Simulation summary

[HSE06+D3(BJ)] rhenium tungsten zirconium sulfide (ReWZr₂S₈) (P3m1): DOS within ~0.4 eV of EF = 0.248 states/eV per atom